DFT results

Br6 Ca1 Na2 Pb1 (R3, rhombohedral) / r2SCAN+rVV10 shifted to the HSE06 gap / optical absorption edge at 1 μm⁻¹ (direct transitions only) 4.84 eV / theoretical energy difference ΔE (absorption onset minus band gap) 0.02 eV / optical absorption edge at 10 μm⁻¹ (direct transitions only) 4.97 eV / α_dir(589 nm) 0.00 per μm / limiting efficiency of a 0.5-micrometre-thick solar cell based on the direct absorption spectrum 0.0 %
Ca2 Cu1 Pd4 Sb3 (P-4m2, tetragonal), Mössbauer hyperfine parameters of 121Sb / DFT (r2SCAN) / site-averaged isomer shift δIS (rel. to InSb) 1.58 mm/s
A-type praseodymium(III) oxide / DFT (r2SCAN) / avg. Bader charge (Pr) 2.15 e / avg. Bader charge (O) -1.44 e
Cs3 F8 V1 (P63mc, hexagonal) / DFT (r2SCAN) / NN V–F separation 1.78 Å / NN Cs–F separation 2.68 Å
Ag2 Ba2 O2 Se2 Zn1 (Cmce, orthorhombic) / DFT (r2SCAN) / EFG Vzz (Ag) -1.34 ×10²¹ V/m² / ηQ(Ag) 0.06 / EFG Vzz (Ba) 1.65 ×10²¹ V/m² / ηQ(Ba) 0.00 / magnitude of the Ba quadrupole coupling constant 9.40 MHz / frequency of the uppermost Ba NQR line 4.70 MHz
Li4 Ni1 O6 Pt1 (C2, monoclinic) / r2SCAN+U / theoretical direct gap Eg^dir 1.29 eV / theoretical band-gap energy (incl. SOC) 0.97 eV / theoretical smallest direct gap including spin–orbit coupling (SOC) 1.09 eV
Co1 Pa1 S3 Tl1 (Cmcm, orthorhombic) / DFT (r2SCAN) / protactinium 5f occupation number per atom 1.8 / occupied Pa 5f band center relative to the Fermi level -1.90 eV / sulfur 3p occupation number per atom 4.4 / occupied S 3p band center relative to the Fermi level -4.15 eV
ScTiGa (P4/nmm) / DFT (r2SCAN) / bulk modulus K 91 GPa
Cl1 I4 Na5 (I4/mmm, tetragonal) / r2SCAN+rVV10 / valence-band separation Ev1 − Ev2 0.00 eV
B2 Cr1 Zr1 (Amm2, orthorhombic) / DFT (r2SCAN) / V/N 10.8 A^3/atom
vanadium monoselenide (P63/mmc, hexagonal) / DFT (r2SCAN) / vanadium 3d occupation number per atom 3.8 / vanadium 3d band centre (filled states only, valence band top at zero) -1.33 eV / selenium 4p occupation number per atom 4.8 / selenium 4p band centre (filled states only, valence band top at zero) -3.96 eV
Co2 Ga3 Rh1 Zr3 (P-62m, hexagonal) / DFT (r2SCAN) / N_4d(EF) of Zr in states/(eV·Zr atom) 0.61 / N_3d(EF) of Co in states/(eV·Co atom) 0.57 / N_4d(EF) of Rh in states/(eV·Rh atom) 0.66 / N_4s(EF) of Ga in states/(eV·Ga atom) 0.020 / N_4p(EF) of Ga in states/(eV·Ga atom) 0.46
Hf1 Ni10 Sr1 (Pmmm, orthorhombic) / DFT (r2SCAN) / avg. Bader charge (Sr) 1.29 e / avg. Bader charge (Hf) 1.82 e / avg. Bader charge (Ni) -0.31 e
Ge4 La2 Mn1 Ni1 (Amm2, orthorhombic) / DFT (r2SCAN) / plasma frequency ωp 2.20 eV / Fermi velocity vF (rms) 2.75 ×10⁵ m/s / ρ0λ product 31.3 ×10⁻¹⁶ Ω m² / plasma frequency along the direction where it is lowest 1.72 eV / largest principal plasma frequency 2.62 eV / product of resistivity and electron mean free path along the most favourable axis 24.1 ×10⁻¹⁶ Ω m²
O9 Sr2 Ta5 (P4/mmm, tetragonal) / DFT (r2SCAN) / R(450 nm) 30 % / R(550 nm) 25 % / R(633 nm) 34 % / R(650 nm) 35 %
Ba1 Fe1 Os1 P2 (I-4m2, tetragonal) / DFT (r2SCAN) / theoretical band gap 0.00 eV
Cr2 O24 P6 Sb1 Ti3 (P1, triclinic), Mössbauer hyperfine parameters of 121Sb / DFT (r2SCAN) / Sb Mössbauer isomer shift with respect to InSb -9.69 mm/s / antimony nuclear quadrupole coupling e²Qq 7.03 mm/s / EFG Vzz (Sb) -16.0 ×10²¹ V/m² / ηQ(Sb) 0.30
As2 Ba1 Cu1 (Cmcm, orthorhombic) / DFT (r2SCAN) / small-sphere absorption in water over the 400–700 nm range 19 μm²/μm³ / small-sphere absorption in water over the 700–1350 nm range 7.8 μm²/μm³
Br1 Pu1 Te1 (Cmcm, orthorhombic) / r2SCAN+rVV10 / NN Pu–Br separation 2.87 Å / NN Pu–Te separation 3.15 Å
As1 Cd1 Sb1 Sn1 (I212121, orthorhombic) / r2SCAN+rVV10 / elastic constant C11 67.3 GPa / elastic constant C12 40.5 GPa / elastic constant C13 40.5 GPa / elastic constant C22 70.9 GPa / elastic constant C23 41.4 GPa / elastic constant C33 68.3 GPa
Ba3 Pt2 (P-3m1, trigonal) / DFT (r2SCAN) / NN Ba–Pt separation 3.20 Å
Ca2 Pd2 Sc1 (P4/mbm, tetragonal) / DFT (r2SCAN) / smallest palladium–palladium separation d_min 2.75 Å / NN Sc–Pd separation 2.81 Å / NN Ca–Pd separation 3.00 Å
Cd1 Cl1 O4 Re1 (C2/m, monoclinic) / r2SCAN with spin–orbit coupling / spin-orbit-induced spin splitting in the valence band 0.00 meV / valence-band spin-splitting coefficient α 0.00 eV Å / CB spin splitting 0.00 meV / linear spin-splitting coefficient of the conduction band 0.00 eV Å
Ge3 La2 Zn1 (Fmmm, orthorhombic) / DFT (r2SCAN) / electronic DOS at the Fermi energy 0.38 per eV per atom